Calculated properties

Crystal	Space group	System	Functional	Remark	Result
monoclinic CsPbAs	#8	cesium-site barium, 1 in 12	HSE06	-	calculated largest energy gap near the Fermi level 0.833 eV; calculated highest occupied to lowest unoccupied eigenvalue gap 0.000 eV
triclinic CdHg₂ZnTe₄	#1	neutral native tellurium interstitial, 32-atom cell	M06-SX	-	calculated largest energy gap near the Fermi level 0.992 eV; calculated highest occupied to lowest unoccupied eigenvalue gap 0.992 eV
hexagonal KZnP	#187	zinc-site mercury, 12.5% Hg	TPSSh	-	calculated largest energy gap near the Fermi level 1.188 eV; calculated highest occupied to lowest unoccupied eigenvalue gap 1.188 eV
cubic K₂FeO₆I	#225	neutral vacancy on the iron sublattice, 40-atom cell	HSE06	not the ground state; doubtful	calculated largest energy gap near the Fermi level 1.133 eV